Compound, Case, Theory, Remark, Result
product-side complex in the gas-phase protolytic ligand exchange Rh(CH2CHCH2)(CO)2 + PH3 → Rh(PH2)(CO)2 + CH3CHCH2, spin singlet, PW6B95-D3(BJ)//ωB97X-D3(BJ), not checked against measurements, relative enthalpy at 298 K (vs. separated reactants) -34.3 kJ/mol
H transfer from adsorbed SiH2N(CH3)2 to the Mo/Si-terminated tetragonal MoSi2(110) surface to give SiHN(CH3)2* and H*, -, RPBE//rev-vdW-DF2, not checked against measurements, "reaction energy relative to isolated adsorbed species, without coadsorbate interactions 0.02 eV"
thermal Ti(N(CH3)2)4–SiH3Cl ALD of Ti5Si3 onto a Ti5Si3(0001) slab terminated by both Si and Ti, "doses: 10 Pa for 2 s then 100 Pa for 10 s, with 5 s purges", a mean-field microkinetic model on rev-vdW-DF2 (worse than guessing on published processes), "this model missed its lab check; the model has no sink for the precursor's carbon, so any that stays limits growth; no growth of Ti5Si3, with solid Ti2N favoured; that may be false, as this functional puts deposition too far uphill", net Si loading per cycle at T = 100 °C 0.00 atoms/nm²; net Ti loading per cycle at T = 100 °C 0.00 atoms/nm²
amorphous Ga2O3, "Ga atom (neighbours O at 1.82, 1.85, 1.86 and 1.87 Å; nearest metal Ga at 3.05 Å; 5.21 Å from the defect) at an O vacancy holding one H (charge 0; as H on metal; the missing O was bonded to 4 Ga; nearest metals Ga at 1.7 Å, Ga at 2.2 Å, Ga at 2.2 Å, Ga at 2.3 Å and Ga at 3.4 Å)", LAK on r²SCAN geometries, not checked against measurements; a learned potential made the glass; the isotropic part lacks core polarization; this form is never the stable one in HSE06, "isotropic ⁶⁹Ga hyperfine interaction A_iso 86.0 MHz; principal hyperfine parameter A_ii(⁶⁹Ga), smallest by absolute value 83.0 MHz; principal value of A(⁶⁹Ga) with the second-largest magnitude 84.0 MHz; largest-magnitude ⁶⁹Ga A-tensor principal component 90.0 MHz"
a-InGaZnO (In:Ga:Zn = 3:1:2), "O atom (of a hydroxyl; neighbours Zn at 2.00 Å (which has 4 O), In at 2.21 Å (5 O), In at 2.27 Å (6 O); H at 0.971 Å; 0.97 Å from the defect) at interstitial H (charge +1; as a hydroxyl; nearest metals Zn at 2.2 Å, Ga at 2.5 Å, In at 2.6 Å, In at 2.9 Å and In at 2.9 Å)", LAK with a full core hole on r²SCAN geometries, such values missed their lab check; a learned potential made the glass, "O K-edge NEXAFS onset shift referenced to the same atom without the defect 2.09 eV; ΔE_centroid (O K-edge XAS, relative to the same atom without the defect) 1.32 eV"
gas-phase dissociation VEt4⁺ (rearranged) → VEt3⁺ (rearranged) + C2H5, -, ωB97M-V//ωB97X-D3(BJ), not checked against measurements, D(0 K) 2.75 eV
amorphous Si3N4 with 4.3 NH2 and 4.3 NH per nm², "band of the antisymmetric Si-C stretch of CH3 bonded to Si (mixed with the antisymmetric Si-N stretch of N bonded to three Si; the higher in wavenumber of 2 such; one mode per cell) at the reacting site after the step N-H* + SiMe3(NMe2) → N-SiMe3* + HNMe2, 1.2 nm² cell", rev-vdW-DF2, "such values missed their lab check in r2SCAN+rVV10; one small patch, and a learned potential made the glass; the product may have lower forms; less sure, as it couples to atoms that were held", ω_harm 703 cm-1
exchange reaction TaHCl4(g) + SiH4(g) → TaH2Cl3(g) + SiH3Cl(g), -, transition-state theory with Eckart tunneling on CCSD(T)//ωB97X-D3(BJ), "not checked against measurements; its basis overbinds saddles with such heavy atoms, so the barrier is probably too low", "log10 k at 100 °C (high-pressure limit, k in cm³ molecule⁻¹ s⁻¹) -26.2; log10 k at 200 °C (high-pressure limit, k in cm³ molecule⁻¹ s⁻¹) -23.5; log10 k at 300 °C (high-pressure limit, k in cm³ molecule⁻¹ s⁻¹) -21.7; log10 k at 400 °C (high-pressure limit, k in cm³ molecule⁻¹ s⁻¹) -20.5"
amorphous In-Zn mixed oxide with a molar In-to-Zn ratio of 2:1, "O atom (neighbours Zn at 2.18 Å (which has 4 O), In at 2.21 Å (6 O), In at 2.23 Å (5 O), In at 2.28 Å (6 O)), defect-free, melt-quenched sample 5, broadened by 1 eV, energy scale aligned to the experimental peak of ZnO", LAK with a full core hole on r²SCAN geometries, not checked against measurements; a learned potential made the glass, "O K-edge XANES peak height (absolute cross section, peak 1 of 3) 1.00 Mb; O K-edge absorption cross section at the 2nd of 3 peaks 0.60 Mb; O K-edge XANES peak cross-section (peak 3 of 3) 0.42 Mb"
single adsorbed Al atom on Al(111) surface-alloyed with Cu to 25% of the top layer, -, RPBE, not checked against measurements; the added element's arrangement is assumed, activation energy for adatom hopping along the easiest direction 0.546 eV; activation barrier for atomic exchange between the adatom and the surface layer 0.349 eV
SiHCl3 adsorbed on Co/Si-terminated CoSi(100) precovered with 3.4 CH2CHCH2 per nm², 1.17 nm² cell, rev-vdW-DF2, "the layer rearranges into a higher form than its reference, and a lower one may exist", closest Si(ads)–Co(surf) contact 2.23 Å; minimum Si(ads)-Si(surf) bond distance 2.70 Å; closest H(ads)–Co(surf) contact 1.52 Å; closest Cl(ads)–Co(surf) contact 2.36 Å; max. Cl-Si bond length (adsorbate) 2.31 Å; Si-H bond length of the adsorbed species 1.85 Å
gas-phase ligand exchange NiCp(NO) + Al(CH3)3 → Ni(CH3)(NO) + Al(CH3)2Cp, -, ωB97M-V//ωB97X-D3(BJ), spin-contaminated, Eckart-barrier tunneling enhancement factor at the highest saddle point at 100 °C 1; Eckart-barrier tunneling enhancement factor at the highest saddle point at 200 °C 1; Eckart-barrier tunneling enhancement factor at the highest saddle point at 300 °C 1; Eckart-barrier tunneling enhancement factor at the highest saddle point at 400 °C 1